Computed values

GGA-PBEsol predicts that Os3Nb (Pm-3m) (remark: doubtful) has a second-order elastic constant C11 of 541.1 GPa.
MACE-MPA-0+D3(BJ) (machine-learned potential) gives Lu4Ac2O8IBr (I4/mmm) a second-order elastic constant C11 of 186.3 GPa, a second-order elastic constant C12 of 51.41 GPa, a second-order elastic constant C13 of 28.21 GPa, a second-order elastic constant C33 of 124.8 GPa and a second-order elastic constant C44 of -23.66 GPa.